Simulation summary

Formula; Symmetry; System; Theory; Remark; Result
RbTlAg2Te2; Pmma; P2/m order with 50% unlike pairs; DFT (r2SCAN); doubtful: a label or description may not fit the structure that was computed; E_rel (reference: P-3m1 ordering, 25% unlike pairs) 12.57 meV per atom
InB3P3As; #8; biaxial ε∥ = -0.5%, (001) plane; DFT (PBEsol); -; "DOS near EF (about ±0.2 eV) 0.074 states/eV per atom; strain energy 0.541 meV per atom; half-trace of the in-plane stress tensor (compression negative) -1.032 GPa"
Ge3Si3N8; #146; -; PET-OMat-S (machine-learned potential); -; bulk modulus 217 GPa
beta-ZrSi; -; +0.75% uniaxial deformation along [100]; HISS; -; "DOS near EF (about ±0.2 eV) 0.215 states/eV per atom; Fermi velocity averaged over the Fermi surface 5.671 10⁵ m/s; strain energy 0.521 meV per atom; σ_uniaxial (tensile > 0) 1.382 GPa"
WCu2Zn; #123; -; WC; -; DOS near EF (about ±0.2 eV) 0.372 states/eV per atom
SrTe3; #113; -; B1WC; -; calculated VBM–CBM gap 1.35 eV
stannite Cu2CdSnSe4; #121; -3% uniaxial deformation along [100]; SevenNet-l3i5 (machine-learned potential); -; "strain energy 1.995 meV per atom; σ_uniaxial (tensile > 0) -0.791 GPa"
GaAlBAs2P; #4; -; hybrid DFT (HSE06); -; "crystal density 4.269 g/cc; mean nearest-neighbour distance 2.242 Å"